[HSE06] intermetallic TaW5Mo [Fmm2], substitutional vanadium on the tungsten site (site 1 of 5), 20% V: density of states within about 0.4 eV of the Fermi energy = 0.432 states/eV per atom
[r2SCAN+rVV10] pyrite-type lead dioxide, substitutional germanium on the lead site, 1 in 16: substitution energy E_sub = -1.65 eV
[r2SCAN] FeNi5 [P4/mmm]: volume per atom = 10.7 A^3/atom
[r2SCAN] (110)-oriented intermetallic Au4Al3 surface [I4/mmm], 7.3 Å film (remark: doubtful): density of states within about 0.2 eV of the Fermi energy = 0.322 states/eV per atom
[r2SCAN+rVV10] melilite-type Ba2CoSi2O7, substitutional copper on the cobalt site, 1 in 4: calculated widest DOS gap near the Fermi level EF = 1.851 eV, calculated occupied-unoccupied gap = 0.139 eV
[r2SCAN] silver nickel telluride AgNiTe2 [R-3m], substitutional magnesium on the silver site, 1 in 7: substitution energy E_sub = -1.05 eV
[r2SCAN] intermetallic Ag3Cu [P-6m2], substitutional zinc on the copper site, 1 in 9: density of states within about 0.4 eV of the Fermi energy = 0.295 states/eV per atom
[vdW-DF-C09] hafnium zirconium nitride Hf3Zr2N4 [C2/m], (110) facet, 12.1 Å film (remark: doubtful: it includes the strain energy of another functional's geometry): surface energy γ = 3.15 J m-2
[PBEsol] InBi3S2SeTe3 [Imm2]: volume per atom = 27.9 A^3/atom
[r2SCAN] MgHgTe2 [I-42d], As substituting for Te, 1 in 20: substitution energy E_sub = 1.56 eV
[LDA] PtSnNb2S8 [Pm]: density of states within about 0.4 eV of the Fermi energy = 0.351 states/eV per atom
[PBEsol+U] barium lanthanum palladium oxide BaLa2PdO5 [P4/mbm], substitutional iron on the palladium site, 1 in 4: net spin magnetic moment per cell = 4 μB, largest on-site spin moment = 3.639 μB
[r2SCAN+D3(BJ)-ATM] Sc2O2ClBr [Pmm2], nanosheet, 2 layers: me* = 1.17 m_e
[PBEsol] (10-10)-oriented intermetallic Mg2ScPd2 surface [P-3m1], 11.7 Å film: workfunction = 3.91 eV
[HSE06] (100)-oriented bismuth oxyselenide surface [C2/c], 4.1 Å film: nearest-neighbor distance averaged over all atoms = 2.243 Å, film thickness (nucleus to nucleus) = 2.017 Å, smallest interatomic separation = 2.093 Å
[PBEsol] (11-20)-oriented Pb3Sn2Se2Te3 surface [R3m], 4.4 Å film: electron affinity χ = 3.61 eV
[optB88-vdW] lanthanum tantalum silicide LaTaSi3 [P6_3/mmc] (remark: doubtful: it includes the strain energy of another functional's geometry): formation energy = -0.51 eV atom⁻¹
[r2SCAN] (010)-oriented intermetallic Ag2Al surface [Cm], 7.3 Å film: workfunction = 4.32 eV
[LDA] Sr5Sb4O15 [P-3m1] (remark: doubtful: it includes the strain energy of another functional's geometry): formation energy = -2.45 eV atom⁻¹
[PET-OMAD-S (machine-learned potential)] lithium lanthanum silver phosphide LiLaAg2P2 [P-3m1]: B0 = 78 GPa
[TASK] intermetallic CaTi2Ir2 [I4/mmm]: density of states within about 0.2 eV of the Fermi energy = 0.738 states/eV per atom
[HSE06] Sr4PBr5 [C2/m]: average distance d_avg from Sr to the 6 nearest atoms = 3.112 Å
[PBEsol] iron arsenide, (001) thin film, about 9 Å thick, with Bi for the outermost As: nearest-neighbor distance averaged over all atoms = 2.380 Å, vertical height h between the lowest and highest atoms = 9.349 Å, distance from a substituent to the closest unsubstituted atom of the slab = 2.735 Å
[AM05] Sr6N2OF3 [C2/m]: density of states within about 0.4 eV of the Fermi energy = 0.251 states/eV per atom
[rev-vdW-DF2] LaAl3Ge2 [P63/mmc], Si substituting for Al (7-fold site), 1 in 18 (remark: doubtful: it includes the strain energy of another functional's geometry): substitution energy E_sub = 0.53 eV
[mBEEF] Hf4RhCu [P4/mmm], neutral Rh-on-Hf antisite (next to 9 Hf and 4 Rh), 24-atom cell, from the pure elements (remark: doubtful: it includes the strain energy of another functional's geometry): defect formation energy = 0.34 eV
[PBEsol] intermetallic Ti6AuGa5 [Immm]: density of states within about 0.4 eV of the Fermi energy = 0.837 states/eV per atom
[r2SCAN] Zn5S3Se2 [R3m]: calculated widest DOS gap near the Fermi level EF = 2.021 eV, calculated occupied-unoccupied gap = 2.021 eV
[PBEsol] zirconium titanium niobium nitride Zr2TiNb3N6 [P3m1]: density of states within about 0.4 eV of the Fermi energy = 0.355 states/eV per atom
[BEEF-vdW] Sc4RhPt2Pd [R-3m], Al substituting for Pt, 1 in 8: substitution energy E_sub = 1.59 eV
[PBEsol] CsMgTlTe2 [C2/m], (010) surface, 9.4 Å film: surface energy γ = 0.26 J m-2
[r2SCAN+rVV10] barium calcium nickel germanide BaCaNi4Ge2 [P-6m2], (11-20) facet, 6.1 Å film (remark: doubtful: it includes the strain energy of another functional's geometry): surface energy γ = 1.36 J m-2